First-principles data

Bi(CO3)(OH) in P212121, orthorhombic by HSE06 hybrid DFT => calculated smallest direct gap 5.27 eV, calculated fundamental gap including spin–orbit effects 4.51 eV, theoretical density 5.68 g/cm³, decomposition energy ΔEd (compound minus competing phases) 5 meV per atom
silver gold oxide (AgAuO2) in C2/m, monoclinic by HSE06 hybrid DFT => calculated smallest direct gap 1.89 eV, theoretical density 8.84 g/cm³, decomposition energy ΔEd (compound minus competing phases) 34 meV per atom
LuCuTe2 in P21/m by HSE06 hybrid DFT => calculated smallest direct gap 1.16 eV
AlI3 in R-3 by HSE06+D3 => calculated smallest direct gap 3.08 eV, theoretical density 5.12 g/cm³, decomposition energy ΔEd (compound minus competing phases) -201 meV per atom; vs expt.: AlI3 (P21/c): density = 3.98 g/cm³ (288 to 298 K)
strontium tin phosphide (SrSn2P2) in R-3m, rhombohedral by HSE06 hybrid DFT => calculated smallest direct gap 0.23 eV, theoretical density 4.93 g/cm³, decomposition energy ΔEd (compound minus competing phases) -10 meV per atom
barium zinc fluoride (Ba2ZnF6) in Fm-3m, cubic by HSE06 hybrid DFT => calculated smallest direct gap 7.49 eV, theoretical density 5.49 g/cm³, decomposition energy ΔEd (compound minus competing phases) 96 meV per atom
MgGe2As2S2 in R-3m, rhombohedral by HSE06 hybrid DFT => calculated smallest direct gap 1.83 eV
LiAlH4 in P21/c by PBE0 => calculated smallest direct gap 6.19 eV, theoretical density 1.25 g/cm³; vs expt.: LiAlH4 (phase not stated): density = 0.917 g/cm³ (298 K, monoclinic)